Task: estimate the DFT-PBE result for the (110) face of SnPbS<sub>2</sub> (space group P4/mmm, tetragonal) (11.7 Å film).
Answer: theoretical minimum direct band gap 1.040 eV

Task: estimate the DFT-r2SCAN result for Rh.
Answer: a-axis lattice constant 3.805 Å
In experiments on it, a = 3.804 Å (cF4).